Calculated properties

Within DD-RSH-CAM, a niobium substitutional on germanium in orthorhombic germanium(II) selenide is found to have a nearest-neighbor Nb-Se distance (charge state -1) of 2.60 Å and a displacement of Nb from the lattice site in charge state -1 of 0.83 Å.

An O atom (bonded to 3 Ga; 3.84 Å from the defect) at interstitial H (charge -1; as H on metal; nearest metals Zn at 1.7 Å, Ga at 1.8 Å, Zn at 3.1 Å, Zn at 3.2 Å and Ga at 3.2 Å) in amorphous oxide of Ga and Zn in the atomic ratio 1:1 was studied in r2SCAN (remark: not checked against measurements; a learned potential made the glass; usually not the lowest form at this charge; without the cell's charged background, about 0.2 eV higher per unit of positive charge; with the core hole its sign may differ), where its ΔE_B(O 1s, initial state) with respect to the pristine-film O average equals -0.27 eV and its O 1s binding energy shift without final-state effects, relative to the same atom in the absence of the defect equals -0.48 eV.

the reaction Ti(CH3)Cl3* → Ti(CH2)Cl3* + H* on Al-terminated γ-TiAl(110) precovered with 6.6 C2H5 per nm² (in-plane cell area 1.37 nm²) was studied in harmonic transition-state theory on optB88-vdW//rev-vdW-DF2 (remark: the same calculation in rev-vdW-DF2 missed its lab check on clean surfaces' barriers; the surface itself rearranges; the layer rearranges into a higher form than its reference, and a lower one may exist; may include a further rebuilding of the surface; may be too fast, as any rise to the separated fragments isn't counted), where its log10 of the reactive sticking coefficient at 300 °C, neglecting site blocking by the layer equals -23.1.

Within RPBE//r2SCAN+rVV10, the etch step (*Ge)3GeI + I2(g) → (*Ge)2GeI2 + *GeI (I2 breaking the Ge-Ge back bond) on Ge(111) capped by a monolayer of H, one on each topmost Ge (surface area of 1.25 nm² per cell) (remark: r2SCAN+rVV10 missed its lab check on barriers; a lower path may exist; other bonds change too) is found to have an activation barrier relative to the adsorbed state of 2.23 eV, an energy of the TS referenced to the separated reactants of 2.27 eV and an overall energy barrier (largest energy rise from any state to any later state) of 2.27 eV.

CO on Al/Rh-terminated RhAl(110) in the presence of preadsorbed Al(CH3) (4.0 × 10¹⁴ cm⁻²) (in-plane cell area 1.01 nm²) was studied in rev-vdW-DF2 (remark: this method missed its lab check on clean surfaces), where its surface binding energy of the adsorbate, E_b (negative if bound) equals -1.87 eV and its ΔΔE_ads vs. clean surface (positive = weaker binding) equals 0.01 eV.

the aqueous cleavage of the Ge-O bond of Ge(GeH3)3-OH (a cluster model of germanium) by HF2⁻ (3 additional explicit water molecules, 1 M etchant, associative mechanism) was studied in LC-ωPBE-D3(BJ)/SMD//B3LYP-D4 (remark: this method missed its lab check; no saddle was found, so a constrained structure stands in for it; in ωB97M-V/SMD it lies below a neighboring minimum, so is no barrier from that side), where its Gibbs free energy change at 25 °C from the separated reactants to transition state 1 (Ge-F bond-forming step) equals 40.8 kJ/mol.

Sc,V-codoped polar orthorhombic ZrO2 (Pca2₁) with 6.25% Sc and 6.25% V on the cation sites (at zero stress, one Zr28Sc2V2O64 SQS realization, spatially uniform switching, roles of polar and spacer layers exchanged) was studied in r2SCAN+rVV10 (remark: not checked against measurements), where its energy barrier to polarisation reversal, ΔE_b equals 13.8 meV per formula unit, its energy of the switched state relative to the initial state, with the dopant sites unchanged equals -3.7 meV per formula unit and its spontaneous polarization P_s (half the switched charge along c) equals 42.3 μC cm⁻².

CH3CH2OH* → CH2CH2OH* + H* on Cp-precovered Ir(111) (1.9 Cp/nm²) (in-plane cell area 1.61 nm²) was studied in rev-vdW-DF2 (remark: this method missed its lab check on clean surfaces' barriers; the layer has a lower arrangement that the search missed; any barrier to entering the layer is left out), where its E_TS − E(gas-phase reactant) equals 0.15 eV.

C on Si's site near the interface of nitrided SiO2 on the polar faces of 4H-SiC (depth 0.7 Å into 4H-SiC measured from interface 1, the (0001) Si face of 4H-SiC facing nitrided SiO2) was studied in r2SCAN (remark: one site in one model; the same calculation in HSE06 missed its lab check), where its thermodynamic transition level ε(+1/0) relative to the 4H-SiC valence band maximum equals 0.10 eV.

The band of the O-H stretch of OH bonded to Si (one mode per cell) at the reacting site after the step Zr-O-H* + HfCl4 → Zr-O-HfCl3* + HCl (earlier: ZrCl4 binds at O-H and loses Cl as HCl, then H2O replaces the grafted group's Cl with OH, releasing HCl (three times)) on α-cristobalite SiO2(101) surface with 4.9 single silanol groups per nm² (in-plane cell area of 1.6 nm²) was studied in PBEsol (remark: such values missed their lab check in r2SCAN+rVV10; the product may have lower forms), where its harmonic normal-mode frequency equals 3650 cm^-1.

Within PBEsol, Hf0.75Zr0.25O2 (polar orthorhombic Pca2₁) doped with Ga on 12.5% of the cation sublattice and charge-balanced by vacancies on 3.12% of O sites (zero stress, single Hf21Zr7Ga4O62 SQS, lowest-energy unconstrained switching path found, 32 f.u. reversed) (remark: not checked against measurements) is found to have an energy barrier to polarisation reversal, ΔE_b of 48.1 meV per formula unit.

Within PBEsol on HSE06 geometries, a vacancy of P next to interstitial H in zinc-blende GaP in F-43m (charge -1, spin 1/2, about Cs symmetry, nucleus: Ga with 4 P at 2.36 to 2.37 Å, 3.96 Å from the atom with the most spin, mean of 2 alike) (remark: the isotropic part lacks core polarization) is found to have an isotropic hf interaction constant a of ⁶⁹Ga of 104 MHz and an axial hyperfine coupling constant b of ⁶⁹Ga (with A∥ = a + 2b) of 4.65 MHz.

Within rev-vdW-DF2, SiI3CH3* → CH3* + SiI3* on the Si-terminated (10-11) surface of hexagonal MoSi2 is found to have a C–Si distance in the transition state, breaking bond of 2.52 Å, a ν‡ (magnitude of the imaginary frequency, fixed slab) of 241 cm^-1, a net atomic Bader charges summed over the adsorbate in the transition state of -0.36 e and a ΔE_ZPE‡ for the forward reaction of -0.05 eV.

Within HSE06 on r2SCAN geometries, an O atom (bonded to 4 In; 3.78 Å from the defect) at interstitial H (charge -1; as a hydroxyl; nearest metals In at 2.6 Å, In at 2.6 Å, In at 2.8 Å, In at 2.9 Å and Zn at 2.9 Å) in amorphous In-Ga-Zn oxide (In:Ga:Zn = 10:1:1) (remark: such values missed their lab check; a learned potential made the glass; metals trap two of the electrons, and in HSE06 such forms are almost never as stable as charge +1; includes a lasting rearrangement of the glass) is found to have a ¹⁷O C_Q of -2.11 MHz.

Within optB88-vdW on rev-vdW-DF2 geometries, an ordered monolayer of the phosphonic acid C6H7O3P (R-PO(OH)2 → RPO3H* + ½ H2, R = phenyl) on bare CoSi2(111), ending in a Si-Co-Si trilayer (4.1 molecules per nm², 2 per cell) (remark: this kind of calculation missed its lab check; such changes were mostly too negative; noisy by about 0.05 eV; a proton has passed between the heads, so the equation gives their average form; includes a rearrangement of the surface) is found to have a work-function modification Δϕ due to the coating of -2.78 eV.

Within transition-state theory with Eckart tunneling on ωB97M-V//ωB97X-D3(BJ), the vapor-phase conversion of IrH(CO)3 into IrH(C2H5)I(CO)3 via CH3CH2I oxidative addition (remark: this method missed its lab check on rates; may be far slower at low pressure; backside and radical paths weren't searched) is found to have a log10 of the per-collision reaction probability at 100 °C in the high-pressure limit of -21.4, a log10 of the per-collision reaction probability at 200 °C in the high-pressure limit of -18.1, a log10 of the per-collision reaction probability at 300 °C in the high-pressure limit of -16.0 and a log10 of the per-collision reaction probability at 400 °C in the high-pressure limit of -14.5.

Within PBEsol, (Be, Ti)-codoped w-AlN with Be on 4.17% and Ti on 4.17% of cation sites (stress-free, Al44Be2Ti2N48 SQS supercell, one configuration, monodomain) (remark: not checked against measurements) is found to have a piezoelectric constant e33 of 1.65 C/m², a piezoelectric constant e31 of -0.59 C/m², a piezoelectric constant e15 of -0.29 C/m² and an e31,f of -1.14 C/m².

An ordered monolayer of the silanetriol C10H7F17O3Si (O-H* + R-Si(OH)3 → O-Si(OH)2R* + H2O, R = 1H,1H,2H,2H-perfluorodecyl) on hydroxylated monoclinic HfO2 (-111) carrying terminal OH at 2.3 nm⁻² and bridging OH at 2.3 nm⁻² (Γ = 2.29 molecules nm⁻², 1/cell) was studied in BEEF-vdW on rev-vdW-DF2 geometries (remark: not checked against measurements; the silanes aren't cross-linked; protons moved, so the layer isn't quite the equation's product; includes a rearrangement of the surface), where its grafting energy per molecule from the vapour onto the ungrafted surface (favourable when negative) equals -1.77 eV.

a Ga vacancy near the interface of an Al2SiO5 layer on a GaN(0001) substrate (depth 6.1 Å in GaN, interface 1, Ga-polar (0001) surface of GaN facing Al2SiO5, 4 N first neighbours, Fermi level at GaN VBM, relative to α-Ga) was studied in HSE06 (remark: one site in one model; the defect moves or rebonds away from this site; not converged with the cell's size; an unsure charge correction; a hybrid's energy for a metal is a doubtful reference; not checked against measurements), where its E_form(q = +4) equals 4.12 eV.

Within PBEsol, the 8-formula-unit perovskite BaTiO3 cell containing 1 La and 1 Na in place of Ba atoms (T = 0 K, single domain, strain fixed at the zero-stress geometry, most favorable configuration found, SG Cm, pseudocubic a ≤ b ≤ c) (remark: the same calculation in r2SCAN+rVV10 missed its lab check; functionals disagree over twofold along one direction; the cell is polar, so this may be a frozen ferroelectric's response) is found to have an average static dielectric constant of 99.2, a zero-frequency relative permittivity along a of 130, a static permittivity ε_b of 83.7 and a static ε_r along c of 83.7.

Within r2SCAN with a full core hole, an O atom (neighbours Ga at 1.89 Å (which has 5 O), Zn at 2.02 Å (4 O), Zn at 2.06 Å (4 O), In at 2.20 Å (6 O)) in amorphous In-Ga-Zn oxide (In:Ga:Zn = 2:1:3) (defect-free, quenched sample 1, 1 eV broadening, energy scale calibrated to ZnO's measured peak) (remark: such values missed their lab check; a learned potential made the glass) is found to have an O K-edge absorption onset at a cross section of 0.25 Mb of 532.22 eV, a spectral centroid E_c of the oxygen K-edge absorption in the range 528 to 548 eV of 538.78 eV, a 1st peak energy in O K-XANES (of 2 peaks) of 534.5 eV and an energy position of oxygen K-edge XANES peak 2 of 2 of 539.4 eV.

Cleavage through a sheet of Hf on Rh sites in the (111) plane of Rh in Fm-3m (4.0 Hf per nm² or 1 per 4 primitive cells of the plane, neutral cell, cut between atomic planes 2.19 Å apart, with Hf on the relaxed surface after cleaving) was studied in r2SCAN (remark: r2SCAN probably overstates the clean faces' magnetism), where its E_vac − E_F (of the face with Hf) equals 4.77 eV.

Within vdW-DF2, HfCp2Me2 adsorbed on bare θ-TaN(0001), ending in Ta (adsorbed as the whole molecule, 1.12 per square nanometre) (remark: the same calculation in r2SCAN+rVV10 missed its lab check; partly dissociated, with a bond stretched by over 18%; the surface is metastable, as it has a lower form; at best metastable, as a reacted form is lower in r2SCAN+rVV10) is found to have an adsorption energy, negative when adsorption is favourable of -0.12 eV.

HfO2:Mg,W (3.12 and 3.12 cat%, respectively) in the monoclinic P21/c phase (fully relaxed, single Hf30MgWO64 SQS) was studied in r2SCAN+rVV10, where its effective coordination number (ECN) of Mg equals 6.0, its mean bond length around Mg equals 2.133 Å, its effective coordination number (ECN) of Hf equals 6.7, its mean bond length around Hf equals 2.123 Å, its effective coordination number (ECN) of W equals 6.3 and its mean bond length around W equals 1.972 Å.